Simulation summary

Compound, Case, Theory, d(Al–F) for the bond formed by the reaction [angstrom], Mayer bond order of the Al–F bond formed in the reaction
product adduct in the gas-phase ligand-exchange reaction of SiF₂(CH₃)₂ with Al(CH₃)₃ to give SiF(CH₃)₃ and Al(CH₃)₂F, singlet, ωB97X-D3(BJ), 1.70, 0.93
precursor complex in the gas-phase ligand metathesis of ZrHF₃ with AlH₃ giving ZrH₂F₂ and AlH₂F, singlet, ωB97X-D3(BJ), 3.80, 0.00
precursor complex in the gas-phase ligand metathesis of HfHF₃ with AlH₃ giving HfH₂F₂ and AlH₂F, singlet, ωB97X-D3(BJ), 3.81, 0.00
product adduct in the gas-phase ligand-exchange reaction of NbH₂F₃ with AlH₃ to give NbH₃F₂ and AlH₂F, singlet, ωB97X-D3(BJ), 1.78, 0.67